First-principles data

LaYTa2O8 in I-4; DFT-PBEsol; atomic volume: 12.9 A^3/atom
InGaAl2N3P in Imm2; TPSSh (remark: doubtful: it includes the strain energy of another functional's geometry); energy relative to the ordered Cm structure: 7.072 meV atom⁻¹